{"compound": "vitreous La2Si2O7", "system": "one Ne atom, at one cell's bottleneck, in a ring of 3 La, 1 Si and 4 O atoms, centred 1.3 Å from the nearest atom of the undisturbed glass, closest contact Ne to O 2.42 Å", "method": "rev-vdW-DF2 on r²SCAN+rVV10 geometries", "remark": "not checked against measurements; a learned potential made the glass; bonds of the glass change", "overall permeation barrier along the optimal minimum-energy path (MEP) through the glass, referenced to the isolated gas species [eV]": 1.56}
{"compound": "vitreous As2Se3", "system": "one NH3 molecule, closest guest–host pair H···Se at 2.64 Å, in one cell's bottleneck centred 2.27 Å from the nearest atom of the glass without the guest", "method": "r²SCAN+rVV10", "remark": "not checked against measurements; a learned potential made the glass; a lower path may be missing", "overall permeation barrier along the optimal minimum-energy path (MEP) through the glass, referenced to the isolated gas species [eV]": 0.39, "activation energy for diffusion, from the most stable site to the top of the easiest path through the glass [eV]": 1.19, "ZPE correction to the permeation barrier [eV]": 0.06}